Simulation summary

Formula	Symmetry	Case	Method	Result
C6H8P2O4S	P21/m, monoclinic	-	r2SCAN+D4	ΔE_f -0.33 eV/atom
Zn2Ag5	P-1, triclinic	-	r²SCAN	volume per atom 16.4 Å3/atom
CdLa2MnO6	R3	R3 order with 57% unlike pairs	mBEEF	magnetic moment 0.30 Bohr magnetons per atom
Cs3SO4Cl	P-43m, cubic	-	PBEsol	calculated direct band gap 3.913 eV